DFT results

- RbNbS3 (Amm2, #38): PET-OMAD-S (machine-learned potential) volume 23.5 Å³/atom
- RbGaHf2O6 (P4/mmm), +3% biaxial strain in the (110) plane: DFT (PBEsol) mean electron mass 0.44 m_e
- SrAg2SnS4 (I222, #23), -0.8% uniaxial strain along [010]: TPSS theoretical band gap 0.35 eV
- Zr2Ti2Ge3 (C2/m): PET-OMat-S (machine-learned potential) energy of formation -0.36 eV/atom
- MgCl2, sheet: PET-MAD-S 1.6 (machine-learned potential) lowest optical phonon at the zone centre (negative if imaginary) 154.1 cm⁻¹
- Mo2SSe3 (P3m1), -1.5% biaxial strain in the (0001) plane: GW (G₀W₀@PBE) theoretical band gap 1.26 eV
- Pt3Cu2Al (Cmmm, #65): optB88-vdW density of states within about 0.4 eV of the Fermi level 0.360 states/eV per atom
- CaZrSe3 (Pnma, #62), on the lattice of SrZrSe3: GLLB-SC theoretical band gap 1.38 eV
- CuZn2P2O8 (P-1, #2): r2SCAN meta-GGA volume 11.1 Å³/atom
- LaCrO4 (I41/a, #88), no spin: DFT (PBEsol) volume 13.0 Å³/atom
- Y2CuPtGa4Al8 (I4/mmm, #139): SevenNet-l3i5 (machine-learned potential) volume 18.3 Å³/atom
- PuSi3 (P4/mmm, #123): DFT-LDA (remark: doubtful: it includes the strain energy of another functional's geometry) energy of formation -0.54 eV/atom
- RhCo3N (Pm-3m, #221): r2SCAN meta-GGA energy of formation 0.02 eV/atom
- MgNbVO6 (Cm): PET-OMat-S (machine-learned potential) shear modulus (Hill average) 36.11 GPa, Young's modulus (Hill average) 95.73 GPa, Poisson's ratio (Hill average) 0.325, longitudinal speed of sound in a polycrystal 5.925 km/s, transverse speed of sound in a polycrystal 3.014 km/s, elastic Debye temperature 436.1 K
- Mg2TeO5 (Cmcm): r2SCAN meta-GGA (remark: doubtful: two programs disagree under PBEsol) onset of strong absorption (10 per μm) 4.543 eV, refractive index at 589 nm 1.815, refractive index at 193 nm 1.694
- 4H-Ag (P63/mmc, #194), +2% uniaxial strain along [11-20]: OFR2 density of states within about 0.2 eV of the Fermi level 0.271 states/eV per atom, mean Fermi velocity 13.77 10⁵ m/s, energy relative to the unstrained cell 0.876 meV/atom, uniaxial stress, positive in tension 1.261 GPa